Computed values

α-cristobalite SiO₂ (101) with silanol number αOH = 4.9 nm⁻² (single silanols), O atom (in C4H10GaO3; bonded to 2 O) of the adsorbed product of the step O-GaEt2* + O3 → O-GaEt(OOOEt)* (earlier: GaEt3 binds at O-H and loses Et as C2H6), surface coverage 0.61 nm⁻² by HSE06 ΔSCF on r²SCAN+rVV10 geometries (remark: its lab check passed, but had no case like this; the product may have lower forms; less sure, as electrons probably drifted into a level that the hole pulls down) -> EB(O 1s) (adsorbate-free surface E_vac = 0, calibrated to one experimental line) 540.02 eV, EB(O 1s) − EB(substrate O 1s) 2.07 eV
R3m-structured InGaZnO₄ with 4.9×10²⁰ Hf atoms per cubic centimeter in place of 4% of its Zn atoms, layered Ga/Zn ordering, periodically repeated neutral impurities, r2SCAN lattice of the pure host crystal, spin-orbit coupling not included by TASK on r²SCAN geometries (remark: not checked against measurements) -> doping-induced valence band edge shift (aligned at the host cores) -0.034 eV, spectral weight retained by the valence band edge 84 %, Hf contribution to the valence band maximum 0.1 %, conduction-band shift ΔEc relative to the undoped crystal, aligned at the host cores -0.068 eV, spectral weight PKm(k) of the conduction band edge state 99 %, Hf contribution to the conduction band minimum 0.4 %
post-reaction complex of the gas-phase protolysis WF₆ + CH₃C(O)OH → W(CH₃C(O)O)F₅ + HF, singlet spin state by r²SCAN-D4//ωB97X-D3(BJ) (remark: not checked against measurements) -> relative enthalpy ΔH at 298 K (isolated reactants taken as zero) 16.7 kJ mol⁻¹
wurtzite AlN (P63mc), B on Al's site next to S on N's site, charge 0, spin 1/2, about Cs symmetry, nucleus: Al with 4 N at 1.90 to 1.93 Å, 3.12 Å from the atom with the most spin, mean of 2 alike by DFT-HSE06 (remark: this charge is never the stable one; the isotropic part lacks core polarization) -> a_iso(²⁷Al) 25.9 MHz, ²⁷Al anisotropic hyperfine constant b (A∥ = a + 2b) 1.69 MHz
gaseous RuCl3, name: ruthenium trichloride by binary-encounter-Bethe (BEB) theory on G0W0 levels//ωB97X-D3(BJ) (remark: not checked against measurements) -> peak total electron-impact ionisation cross-section 15.4 Å², position of the maximum in the electron ionisation cross-section 72 eV
gaseous AlMe2(OSiMe3), name: dimethyl(trimethylsiloxo)aluminium by binary-encounter-Bethe (BEB) theory on G0W0 levels//ωB97X-D3(BJ) (remark: not checked against measurements) -> total cross section for ionization by electron impact at 10 eV 0.00343 Å², total cross section for ionization by electron impact at 12 eV 0.623 Å², total cross section for ionization by electron impact at 15 eV 3.06 Å², total cross section for ionization by electron impact at 20 eV 8.93 Å², total cross section for ionization by electron impact at 30 eV 17.0 Å², total cross section for ionization by electron impact at 50 eV 23.1 Å²
(111) SrF₂, reaction Sr* + 2 F* + 2 pyridine(g) → Sr vacancy + SrF2(py)2(g) (py = pyridine) at a top Sr atom (originally bonded to 7 F), periodic surface cell, 1.29 nm² in area by rev-vdW-DF2//r²SCAN+rVV10 (remark: not checked against measurements) -> overall reaction energy per removed atom 4.49 eV
otherwise Cl-covered Ge(001)-2×1, reaction Ga(CH3)3(g) → Ga(CH3)2* + CH3* (dissociative adsorption) at the two atoms of one dimer (bare Ge and bare Ge), 2.56 nm² cell by HSE06-D3(BJ)//r²SCAN+rVV10 with a ωB97M-V cluster correction (remark: not checked against measurements) -> energy change on going from the separated reactants to the product -2.60 eV
the gas-phase ligand exchange TaH2Br3 + SiH4 → TaH3Br2 + SiH3Br by CCSD(T)//ωB97X-D3(BJ) (remark: not checked against measurements; its basis overbinds saddles with such heavy atoms, so the barrier is probably too low) -> activation enthalpy at 298 K relative to the separated reactants on the singlet surface 74.9 kJ mol⁻¹
monoclinic HfO2 (P21/c), Sn on Hf's site next to W on Hf's site, charge 0, spin 1, about C1 symmetry, nucleus: Sn with 7 O at 2.03 to 2.35 Å, part of the defect, 3.41 Å from the atom with the most spin by DFT-HSE06 -> spin density integrated over the atom's Voronoi cell 0.014 electrons, s-orbital spin population in the atom's PAW sphere 0.017 electrons, PAW-sphere p spin population of the atom 0.005 electrons
La₂Si₂O₇ (amorphous), reaction La-O + H2 → La-H + H-O of one molecule with one La-O bond, for one 2.53 Å bond chosen as representative, with 8 O around the La under attack and 4 La around the leaving O, at 93°, 103° and 111° to the bond by rev-vdW-DF2 on r²SCAN+rVV10 geometries (remark: not checked against measurements; a learned potential made the glass; other bonds change too; the search is unsure in glasses with a metal; counted from a lower form of the glass) -> reactant complex energy with respect to the isolated molecule and the empty glass 0.55 eV
amorphous In-Ga-O with In:Ga = 2:1, 13 O atoms (those within 4 Å of the defect) at an O vacancy (charge +2; the missing O was bonded to 2 In and 1 Ga; nearest metals Ga at 2.6 Å, In at 2.6 Å, In at 2.8 Å, In at 3.2 Å and In at 3.4 Å) by DFT-r2SCAN (remark: not checked against measurements; a learned potential made the glass; includes a lasting rearrangement of the glass; without the cell's charged background, about 0.2 eV higher per unit of positive charge) -> average defect-induced change in the initial-state O 1s binding energy of the same atoms 0.12 eV
cubic yttria (Ia3̄, No. 206), V_O-V_Y, charge -2, spin 1/2, on the Y site with 6 O at a mean 2.28 Å, about C1 symmetry, nucleus: O with 4 Y at 2.23 to 2.38 Å, 2.25 Å from the atom with the most spin by DD-PBE0 on HSE06 geometries (remark: the sign means little, as η is near 1) -> ¹⁷O quadrupolar coupling constant CQ -0.80 MHz
the gas-phase ligand exchange WF6 + Ga(CH3)3 → W(CH3)F5 + Ga(CH3)2F by transition-state theory with Eckart tunneling on r²SCAN-D4//ωB97X-D3(BJ) (ωB97X-V for some structures) (remark: not checked against measurements) -> base-10 logarithm of the limiting high-pressure rate constant k∞ in cm³ molecule⁻¹ s⁻¹ at 100 °C -21.3, base-10 logarithm of the limiting high-pressure rate constant k∞ in cm³ molecule⁻¹ s⁻¹ at 200 °C -19.9, base-10 logarithm of the limiting high-pressure rate constant k∞ in cm³ molecule⁻¹ s⁻¹ at 300 °C -19.0, base-10 logarithm of the limiting high-pressure rate constant k∞ in cm³ molecule⁻¹ s⁻¹ at 400 °C -18.3
amorphous In-Zn oxide (In:Zn = 1:2), O atom (bonded to 3 In and 2 Zn; 3.73 Å from the defect) at interstitial H (charge +1; as a hydroxyl; nearest metals Zn at 2.3 Å, In at 2.7 Å, Zn at 2.8 Å, In at 2.9 Å and Zn at 3.0 Å) by HSE06 on r²SCAN geometries (remark: such values missed their lab check; a learned potential made the glass; includes a lasting rearrangement of the glass) -> ¹⁷O QCC (C_Q) 2.38 MHz
diamond(111), with one H on each top C atom, after replacing 4.6 H per nm² by Cl, removal of one surface atom as CCl(g), 0.88 nm² cell by HSE06//r²SCAN+rVV10 (remark: not checked against measurements; an upper bound) -> lowest removal energy found among the sites, with any ligands supplied by the surface 10.02 eV
NbAl₃ (niobium trialuminide) (I4/mmm, No. 139), Y_Nb, element-rich limits at μi = μi(pure element) or where a vacancy formation energy reaches zero, other compounds neglected by DFT-r2SCAN (remark: not checked against measurements) -> heat of solution of bulk yttrium at the Nb-rich limit 1.54 eV, heat of solution of bulk yttrium at the Al-rich limit -0.38 eV
3C-silicon carbide (F4̄3m, No. 216), Rh_Si, 3C polytype, charge -1, spin 1, about Cs symmetry, nucleus: Rh with 4 C at 2.02 Å, part of the defect and with the most spin by DD-PBE0 on HSE06 geometries (remark: the ground state is unsure) -> spin density integrated over the atom's Voronoi cell 0.515 electrons
α-aluminum oxide (R3̄c, No. 167), La_Al-Mg_Al, charge -1, atom: Al with 6 O at 1.79 to 1.99 Å, 2.8 Å from the defect by PBEsol ΔSCF on r²SCAN geometries (remark: such values missed their lab check, which had only other elements) -> Al 2p core-level shift (CLS) referenced to the ideal bulk crystal -0.58 eV
solid Mo(C4H7)(C5H5)(CO)2 (C4H7 has SMILES C=C([CH2-])C), hypothetical molecular crystal isostructural with its chromium counterpart, space group P21/c, 4 formula units per primitive cell by r²SCAN-D4//rev-vdW-DF2 (remark: the same calculation in rev-vdW-DF2 missed its lab check on differences between like compounds) -> Δ_subH at 298 K 88.7 kJ mol⁻¹
amorphous In-Zn oxide (In:Zn = 1:3), O atom (neighbours Zn at 1.89 Å (which has 3 O), Zn at 2.06 Å (4 O), Zn at 2.06 Å (4 O), In at 2.25 Å (5 O); 1.57 Å from the defect) at an O vacancy (charge +2; the missing O was bonded to 1 In and 3 Zn; nearest metals Zn at 2.1 Å, Zn at 2.1 Å, In at 2.5 Å, Zn at 2.8 Å and In at 3.3 Å), 1 eV broadening, energy scale calibrated to ZnO's measured peak by r²SCAN with half a core hole (remark: such values missed their lab check; a learned potential made the glass) -> O K-edge absorption threshold (taken at a cross-section of 0.25 Mb) 531.76 eV, center of gravity of the O K-edge absorption from 528 to 548 eV 538.55 eV, O K-edge NEXAFS peak position (1st of 5) 534.2 eV, O K-edge absorption peak energy (2nd of 5 peaks) 536.0 eV, energy of the 3rd of 5 absorption maxima at the oxygen K edge 540.3 eV, O K-edge NEXAFS peak position (4th of 5) 543.8 eV
dissociation of Al(CH₃)₃* into Al(CH₃)₂* and CH₃* on the Al/Ni-terminated NiAl(110) surface precovered with 22.4 Ni atoms per nm², slab area 0.94 × 10⁻¹⁴ cm² per cell by harmonic transition-state theory on optB88-vdW//rev-vdW-DF2 (remark: the same calculation in rev-vdW-DF2 missed its lab check on clean surfaces' barriers; an adsorbed state may be short-lived; the surface itself rearranges; the program warned about an electronic state; the layer rearranges into a lower form than its reference) -> log10 of the site-normalized backward rate constant in s⁻¹ at unit coverages, 300 °C 7.5
Sc(CH3NCH2)(N(CH3)2) adsorbed on Sc/Si-terminated ScSi(010) (axes c < a < b) by rev-vdW-DF2 -> longest carbon-nitrogen bond length in the adsorbate 1.47 Å
oxygen interstitial near the interface between monoclinic HfO₂(001) and amorphous SiO₂, z = 5.4 Å into a-SiO₂ (z = 0 at interface 2), nearest bonded atoms 2 Si at q = 0 and 2 Si at q = -2 by TASK (remark: one site in one model; shallow levels aren't counted; the defect moves or rebonds away from this site) -> most stable charge state for EF at the valence band maximum of monoclinic HfO₂ 0.00 e, equilibrium charge state q for EF at the monoclinic HfO₂ CBM -2 e